With r²SCAN+U, we obtain for RbFeCl3 (space group C2/c) a distance between the nearest iron and chlorine atoms of 2.44 Å and a distance between the nearest rubidium and chlorine atoms of 3.53 Å.

With r2SCAN, we obtain for Sr2Al7Ge (space group P4mm) a distance between the nearest aluminum and germanium atoms of 2.56 Å, a nearest-neighbour Al–Al distance of 2.64 Å and a distance between the nearest strontium and aluminum atoms of 3.41 Å.

With r²SCAN+rVV10, we obtain for LuKSe2 (space group R-3m, No. 166) a distance between the nearest lutetium and selenium atoms of 2.82 Å and a distance between the nearest potassium and selenium atoms of 3.25 Å.

Calculations on Bi3Ba4KO (space group I4/mcm, No. 140) with r²SCAN+rVV10 yield a distance between the nearest barium and oxygen atoms of 2.54 Å, a nearest-neighbour Bi–Bi distance of 3.06 Å, a distance between the nearest potassium and bismuth atoms of 3.58 Å and a distance between the nearest barium and bismuth atoms of 3.61 Å.

Calculations on K2GaAsI6 (space group R3) with r²SCAN+rVV10 yield a distance between the nearest arsenic and iodine atoms of 2.84 Å, a distance between the nearest gallium and iodine atoms of 2.98 Å and a distance between the nearest potassium and iodine atoms of 3.54 Å.

With r2SCAN, we obtain for AuPd2BaP (space group P4/nmm, No. 129) a distance between the nearest palladium and phosphorus atoms of 2.44 Å, a distance between the nearest gold and phosphorus atoms of 2.47 Å and a distance between the nearest barium and gold atoms of 3.22 Å.

With r²SCAN+U+rVV10, we obtain for K2NaCu2Br6 (space group C2/m) a distance between the nearest copper and bromine atoms of 2.32 Å, a distance between the nearest sodium and bromine atoms of 2.89 Å and a distance between the nearest potassium and bromine atoms of 3.24 Å.

Calculations on Ga6Sm (space group P4/nbm, No. 125) with r2SCAN yield a nearest-neighbour Ga–Ga distance of 2.43 Å and a distance between the nearest samarium and gallium atoms of 3.11 Å.

With r²SCAN+rVV10, we obtain for InCe3K3Se8 (space group R-3m, No. 166) a distance between the nearest indium and selenium atoms of 2.83 Å, a distance between the nearest cerium and selenium atoms of 2.93 Å and a distance between the nearest potassium and selenium atoms of 3.29 Å.

With r²SCAN+rVV10, we obtain for CsHBr2 (space group I4/mcm, No. 140) a distance between the nearest hydrogen and bromine atoms of 1.70 Å and a distance between the nearest cesium and bromine atoms of 3.68 Å.

With r2SCAN, we obtain for Pb2Tl2Hg (space group I4/mmm, No. 139) a distance between the nearest mercury and thallium atoms of 3.35 Å and a nearest-neighbour Pb–Pb distance of 3.40 Å.

Calculations on HgFr2H4 (space group Pnma, No. 62) with r2SCAN yield a distance between the nearest mercury and hydrogen atoms of 1.79 Å and a distance between the nearest francium and hydrogen atoms of 3.18 Å.

With r2SCAN, we obtain for ScNi3Zn9 (space group C2/m) a distance between the nearest nickel and zinc atoms of 2.42 Å and a distance between the nearest scandium and zinc atoms of 2.89 Å.

Calculations on EuCe3O4Cl4 (space group Pmm2, No. 25) with r²SCAN+U yield a distance between the nearest cerium and oxygen atoms of 2.29 Å, a distance between the nearest europium and oxygen atoms of 2.39 Å, a distance between the nearest europium and chlorine atoms of 3.10 Å and a distance between the nearest cerium and chlorine atoms of 3.14 Å.

Calculations on IrLa5Si2 (space group Pnma, No. 62) with r2SCAN yield a distance between the nearest lanthanum and iridium atoms of 2.77 Å and a distance between the nearest lanthanum and silicon atoms of 3.16 Å.

With r²SCAN+rVV10, we obtain for C10H4BrFO3 (space group P2_12_12_1, No. 19) a distance between the nearest carbon and hydrogen atoms of 1.08 Å, a distance between the nearest carbon and oxygen atoms of 1.22 Å, a distance between the nearest carbon and fluorine atoms of 1.33 Å, a nearest-neighbour C–C distance of 1.36 Å and a distance between the nearest carbon and bromine atoms of 1.88 Å.

With r²SCAN+rVV10, we obtain for Cs2NpAt6 (space group Fm-3m) a distance between the nearest neptunium and astatine atoms of 3.08 Å and a distance between the nearest cesium and astatine atoms of 4.27 Å.

Calculations on PuThS2 (space group R-3m, No. 166) with r2SCAN yield a distance between the nearest plutonium and sulfur atoms of 2.81 Å and a distance between the nearest thorium and sulfur atoms of 2.87 Å.

With r2SCAN, we obtain for Pt12PdRh3 (space group P4/mmm, No. 123) a nearest-neighbour Pt–Pt distance of 2.76 Å, a distance between the nearest rhodium and platinum atoms of 2.76 Å and a distance between the nearest palladium and platinum atoms of 2.77 Å.

With r²SCAN+rVV10, we obtain for Bi (space group Pmmn, No. 59) a nearest-neighbour Bi–Bi distance of 3.07 Å.

With r²SCAN+rVV10, we obtain for Ac2SmK3Te6 (space group C2/m, No. 12) a distance between the nearest samarium and tellurium atoms of 3.17 Å, a distance between the nearest actinium and tellurium atoms of 3.30 Å and a distance between the nearest potassium and tellurium atoms of 3.49 Å.

Calculations on Ca3Ni6SiB2 (space group R-3m) with r2SCAN yield a distance between the nearest nickel and boron atoms of 1.99 Å, a distance between the nearest nickel and silicon atoms of 2.54 Å and a distance between the nearest calcium and nickel atoms of 2.93 Å.

Calculations on Fe7Zr6 (space group R-3m, No. 166) with r2SCAN yield a nearest-neighbour Fe–Fe distance of 2.52 Å, a nearest-neighbour Zr–Zr distance of 2.81 Å and a distance between the nearest zirconium and iron atoms of 2.86 Å.

Calculations on C4H12Cl2PdS2 (space group P2_1/c, No. 14) with r²SCAN+rVV10 yield a distance between the nearest carbon and hydrogen atoms of 1.09 Å, a distance between the nearest carbon and sulfur atoms of 1.80 Å and a distance between the nearest palladium and chlorine atoms of 2.31 Å.